Calculated properties

Compound & Space group & Case & Theory & Result \\
\hline
monoclinic AlNbO4 & C2/m & - & r2SCAN & electronic dielectric permittivity ε$_{el}$ (r2SCAN meta-GGA) 3.83 \\
KTP-type KSnO(AsO$_{4}$) & - & - & r2SCAN & ΔE$_{f}$ -1.78 eV per atom \\
AgCd$_{3}$ & P-6m2 & - & r2SCAN+rVV10 & V/N 19.6 Å³/atom \\
Sc$_{3}$IrO & Cmcm & (132)-oriented surface & r2SCAN+rVV10 & work function Φ 3.31 eV \\
LiTaN2 & R-3m & - & r2SCAN & rigidity modulus 104 GPa; Young modulus 253 GPa \\
ordered Hg$_{0.25}$Cd$_{0.75}$Te & I-42m & - & r2SCAN+rVV10 & crystal elongation from the Wulff construction 1; flatness of the equilibrium crystal habit 1.003; surface area fraction of the dominant form on the equilibrium crystal shape 66 %; mean specific surface energy of the Wulff polyhedron 0.34 J/m²; formation energy of a 5 nm nanoparticle -0.326 eV per atom; ECS sphericity 0.91 \\
La4Ir6O19 & I23 & no spin & r2SCAN & ΔE$_{f}$ -1.89 eV per atom \\
MnZr$_{2}$N$_{3}$ & C2/m & - & r2SCAN & ΔE$_{f}$ -1.49 eV per atom \\
Ta3C2 & P-3m1 & - & r2SCAN & ΔE$_{f}$ -0.69 eV per atom \\
La$_{4}$AsS$_{3}$ & I4/mmm & - & r2SCAN+rVV10 & V/N 26.3 Å³/atom \\
BaTi$_{2}$O$_{5}$ & Pnma & (110)-oriented surface & r2SCAN & surface energy per unit area 0.83 J/m² \\
LaNi$_{2}$P$_{2}$ & I4/mmm & (103)-oriented surface, NM calculation & r2SCAN & surface energy per unit area 0.86 J/m² \\
YCu$_{4}$Si$_{2}$ & Cmmm & (150)-oriented surface & r2SCAN & surface energy per unit area 1.48 J/m² \\
FeCoSi$_{2}$ & P2$_{1}$ & - & r2SCAN & density 6.64 g/cm^3; formation energy with respect to competing phases -12 meV atom⁻¹; cohesive energy 5.07 eV per atom; total density of states (TDOS) at E$_{F}$ 0.14 per eV per atom \\
Bi$_{7}$NbAs$_{8}$S$_{24}$ & P1 & - & r2SCAN+rVV10 & magnetic moment per atom 0.00 μB/atom \\
ordered CuAlSe$_{1.5}$S$_{0.5}$ & C2 & - & HSE06 & computed electronic band gap 2.47 eV \\